First-principles data

* SmPd₅Ag₄ in P4̄m2: r²SCAN ΔE_f -0.38 eV/atom
* YRuGeH in P4/nmm: r²SCAN volumetric mass density 7.22 g/cm³, decomposition energy ΔE_d (compound minus competing phases) 10 meV atom⁻¹, cohesive energy 4.89 eV/atom, Fermi-level density of states 0.37 per eV per atom
* CuBe₂AlSe₄(102) surface in I4̄: r²SCAN surface energy γ 0.53 J m-2
* GeSiSe₃ in C2/m: ensemble Monte Carlo (on r²SCAN's valleys corrected by HSE06) drop in electron drift velocity from its peak to its value at twice the peak field 20 %, electron peak velocity v_peak 1.42 10⁷ cm/s, field strength at which the electron drift velocity rises to 90% of its maximum 60 kV/cm, Monte Carlo electron mobility along the field 330 cm2/V·s, electric field at peak electron drift velocity 89 kV/cm, average energy per electron in an electric field of 100 kV/cm 0.208 eV